WMoCr (P4/nmm, tetragonal); MACE-MPA-0 (machine-learned potential); E_f: 0.1 eV/atom